Calculated properties

* Ba$_{2}$CsHf$_{2}$O$_{12}$RbTa$_{2}$ (Pmma, #51): DFT (r2SCAN) magnetization M 0.00 Bohr magnetons per atom